First-principles data

Calculations on Mn7Fe2O6 (manganese iron oxide) (space group C2/m) (on the lattice of Mn7Ga2O6) with GGA-PBEsol yield a density of states within about 0.4 eV of the Fermi energy of 0.668 states/eV per atom, a spin polarization near the Fermi level of 33.21 % and a largest atomic spin magnetic moment of 3.110 μ_B.